Simulation summary

TaGa2Al (I4/mmm)
functional: r²SCAN
remark: metallic, and in good metals electrons carry most of the heat
electronic thermal conductivity by Wiedemann Franz at 300 K (PBEsol): 24 W/(m K)
bulk over shear modulus: 1.40
longitudinal sound speed: 5.44 km/s
transverse sound speed: 3.30 km/s
mean sound speed: 3.64 km/s
Debye temperature: 435 K
minimum lattice thermal conductivity: 1.1 W/(m K)

GeAs2O4 (No. 14)
functional: r²SCAN
mean Bader charge (Ge): 1.38 e
mean Bader charge (As): 1.80 e
mean Bader charge (O): -1.24 e

NiRhPt2 (No. 123)
functional: r²SCAN
volume: 14 Å³/atom

Hf4Ni15Al (P4/mmm)
functional: r²SCAN
magnetisation: 0.012 T
spin polarisation at Fermi level: -63 %

CePdIn4 (No. 63)
functional: r²SCAN
nearest neighbours (Pd–In): 2.64 Å
nearest neighbours (In–In): 2.96 Å
nearest neighbours (Ce–In): 3.19 Å

Eu3(BO3)2F3 (No. 15)
functional: r²SCAN
nearest neighbours (B–O): 1.37 Å
nearest neighbours (Eu–F): 2.29 Å

Ti8CoSb2 (No. 12)
functional: r²SCAN
sizes of spin moments (with spin-orbit coupling, Co): 1.48 μB

Tl3Ce3InS8 (No. 166)
functional: r2SCAN+rVV10
states at the Fermi level: 0.98 per eV per atom

Li3AlN2 (No. 206)
functional: r²SCAN
mean Bader charge (Li): 0.85 e
mean Bader charge (Al): 2.45 e
mean Bader charge (N): -2.50 e

Fr2NaUCl6 (Fm-3m)
functional: r2SCAN+U
nearest neighbours (U–Cl): 2.75 Å
nearest neighbours (Na–Cl): 2.76 Å
nearest neighbours (Fr–Cl): 3.90 Å

SrCoSi2 (Cmcm)
functional: r²SCAN
formation energy: -0.5 eV/atom

BiAlS3 (No. 40)
functional: r2SCAN+rVV10
nearest neighbours (Al–S): 2.21 Å
nearest neighbours (Bi–S): 2.70 Å